## LaTi2Pt2 [I4/mmm]
DFT (r2SCAN) results
electronic density of states at the Fermi level N(EF): 0.81 per eV per atom

## K2Ti(IO3)6 [R-3]
DFT (r2SCAN) results
mean Bader charge on potassium atoms: 0.90 e
mean Bader charge on titanium atoms: 2.40 e
mean Bader charge on iodine atoms: 2.72 e
mean Bader charge on oxygen atoms: -1.14 e

## CsRb2As [P63/mmc]
r2SCAN+rVV10 shifted to the HSE06 gap results
ordinary refractive index at 589 nm: 2.34
index of refraction along c at a wavelength of 589 nm: 2.96

## Ba2Pd2Al [Fdd2]
DFT (r2SCAN) results
first-neighbor distance r(Pd–Al): 2.58 Å
first-neighbor distance r(Ba–Pd): 3.27 Å